Simulation summary

According to QSGW, Hf2N2S [Immm] has a smallest direct gap from quasiparticle self-consistent GW of 3.99 eV.
At the QSGW level, β-B2O3 shows a smallest direct gap from quasiparticle self-consistent GW of 13.74 eV.